DFT (PBE) gives cubic tin antimonide (space group Pm-3m) (lattice fixed to that of BiSb) a N(E) within ~0.2 eV of E_F of 0.642 states/eV per atom and a Fermi velocity averaged over the Fermi surface of 11.76 10⁵ m/s.